{"compound": "GaAl3P4", "space_group": "P-43m", "system": "Zn_Al, ordered alloy, elemental reference states for all atomic chemical potentials", "method": "HSE06", "remark": "not checked against measurements", "defect formation enthalpy with the Fermi energy at midgap [eV]": 1.14, "thermodynamically stable charge state at EF = E_VBM + Eg/2 [e]": -1, "defect formation energy at the valence band maximum (q = -1) [eV]": 2.30}
{"compound": "ferroelectric lithium metaniobate", "space_group": "R3c", "system": "B_Nb, μi = μi(pure element) for every species", "method": "rev-vdW-DF2 with HSE06 band edges", "remark": "not checked against measurements", "defect formation enthalpy with the Fermi energy at midgap [eV]": 4.68, "thermodynamically stable charge state at EF = E_VBM + Eg/2 [e]": -2}